Calculated properties

- WSb4 (space group No. 15): DFT (r2SCAN) formation energy 0.3 eV/atom
- Li4Sc3Si4 (space group No. 71): DFT (r2SCAN) formation energy -0.5 eV/atom
- NaCoBa2N (space group No. 123): hybrid DFT (HSE06) formation energy 0.1 eV/atom
- CoV2S6 (space group C2/m): MS-PBEl (remark: doubtful: it includes the strain energy of another functional's geometry) formation energy -0.6 eV/atom
- K2TeCl4Br2 (space group No. 139): PET-OMAD-S (machine-learned potential) formation energy -1.2 eV/atom
- HgFe5 (space group No. 65): DFT (r2SCAN) formation energy 0.2 eV/atom
- NbK3O4 (space group No. 121): DFT (LDA) (remark: doubtful: it includes the strain energy of another functional's geometry) formation energy -2.4 eV/atom
- Sn2Na2O5 (space group No. 12): MACE-MPA-0 (machine-learned potential) formation energy -1.7 eV/atom